First-principles data

a cadmium(10-10)/lithium zinc nitride (110) stack was studied in r2SCAN+rVV10, where its shortest interatomic distance across the interface equals 2.28 Å and its potential step due to the interface dipole equals 0.894 eV.

WTeS on ZrSe2 was studied in r2SCAN+rVV10 with HSE06 band edges, where its conduction band offset (top layer relative to the bottom layer) equals 0.514 eV.

the β-(In0.125Ga0.875)2O3–β-(In0.25Ga0.75)2O3 heterointerface, (010) orientation, at the in-plane lattice constant of β-(In0.125Ga0.875)2O3 was studied in a dielectric-dependent hybrid + SOC, where its conduction band offset (second layer relative to the first layer) equals -0.231 eV, its computed energy gap of the first layer equals 4.75 eV and its computed energy gap of the second layer equals 4.45 eV.

Within r2SCAN+rVV10, a LaPb3(111)/CaIn2P2(0001) stack is found to have a shortest interatomic distance across the interface of 2.95 Å and a potential step due to the interface dipole of -0.753 eV.

copper tantalum sulfide (110) deposited on rhombohedral barium titanate (11-20) was studied in r2SCAN+rVV10 with HSE06 band edges, where its valence band offset (film relative to the substrate) equals 2.40 eV and its conduction band offset (film relative to the substrate) equals 1.58 eV.

P-3m1 Sc2C(0001) on I41/amd BaCu2O2(100) was studied in r2SCAN+rVV10 (remark: this method failed a lab check: work of separation), where its interface separation energy equals 3.79 J/m2.

F-43m GaAs(110) on I-42d AgGaS2(101) was studied in r2SCAN+rVV10, where its interface separation energy equals 0.649 J/m2, its shortest interatomic distance across the interface equals 2.29 Å and its potential step due to the interface dipole equals -0.500 eV.

monolayer calcium hydroxide stacked on monolayer zirconium disulfide was studied in HSE06 with r2SCAN's spin-orbit shift, where its computed energy gap of the bottom layer equals 1.98 eV and its computed energy gap of the top layer equals 5.13 eV.

a film of B2Ca2O5 on 4H-SiC was studied in dielectric-dependent PBE0 (remark: a learned potential made the glass), where its computed band-gap energy of the gate insulator equals 7.25 eV.

a sodium selenide (111)/tungsten diselenide (0001) stack was studied in r2SCAN+rVV10, where its interface separation energy equals 0.265 J/m2, its shortest interatomic distance across the interface equals 3.00 Å and its potential step due to the interface dipole equals -0.386 eV.

GaSbO4 (space group #109) was studied in r²SCAN, where its ΔH_f equals -1.80 eV/atom.

Within r2SCAN+rVV10, a HgIn(01-12)/Na3AgO2(110) stack is found to have a shortest interatomic distance across the interface of 2.11 Å and a potential step due to the interface dipole of 1.95 eV.

Within r2SCAN+rVV10 with HSE06 band edges, P63/mmc Al5C3N(0001) on P4/nmm ThOTe(001) is found to have a valence band offset (film relative to the substrate) of 0.0773 eV and a conduction band offset (film relative to the substrate) of 1.84 eV.

Within r2SCAN+rVV10 with HSE06 band edges, monolayer zirconium nitride bromide stacked on monolayer tin disulfide (remark: this method failed a lab check: barrier for holes) is found to have a valence band offset (bottom layer relative to the top layer) of -0.383 eV.

Within r²SCAN, yttrium manganese carbide (YMnC2) (space group #63) is found to have a calculated density of 5.74 g/cm3, an E_hull (compound itself excluded from the hull) of 10 meV atom⁻¹, an atomisation energy per atom of 5.99 eV/atom and a Fermi-level density of states of 0.18 per eV per atom.

Within r²SCAN, Ca4OSe3 (space group #4) (no spin) is found to have a calculated density of 3.08 g/cm3 and an atomisation energy per atom of 4.68 eV/atom.